Computed values

CaAl2ThO6 in Pmn21
functional: r2SCAN
mass density: 6.68 g/cm^3
signed distance to the hull of all other phases (positive above): 27 meV per atom
cohesive energy of the solid: 6.78 eV/atom

Al₂Ac in P4/nmm, interstitial H (Hᵢ)
functional: r2SCAN
interstitial hydrogen binding energy: 0.91 eV
volume change on inserting one H atom: -0.1 Å^3
change in the cell's net magnetic moment due to a single hydrogen interstitial: -1.07 μB

RbAcRh4As4 in P4/mmm
functional: r²SCAN+rVV10
mass density: 8.07 g/cm^3
signed distance to the hull of all other phases (positive above): 51 meV per atom
cohesive energy of the solid: 4.83 eV/atom
total density of states (TDOS) at E_F: 0.50 per eV per atom

MoC on 2.8 nm HfO2 and 0.7 nm SiO2, cap plane with 1 Al, oxygen plane with 3 vacant, contact plane with 4 vacant, second plane with 3 N
functional: PBEsol rigid separation
interfacial work of separation: 8.46 J/m2

TlF in Pbcm
functional: r²SCAN+rVV10
mass density: 9.07 g/cm^3
cohesive energy of the solid: 3.51 eV/atom
lab value: density = 8.23 g/cm³ (277 K), cohesive energy = 582 kJ/mol (heats of formation)

Pd₃Ca in P6₃/mmc
functional: r2SCAN
mass density: 8.62 g/cm^3
cohesive energy of the solid: 4.08 eV/atom
total density of states (TDOS) at E_F: 0.85 per eV per atom

Hf₂Sb₃Te in P4/nmm, (0 0 1) slab
functional: r²SCAN+rVV10
E_surf: 0.5 J/m2

TiLi₂TeO₆ in R3̄
functional: r2SCAN
atomic volume: 11 Å3/atom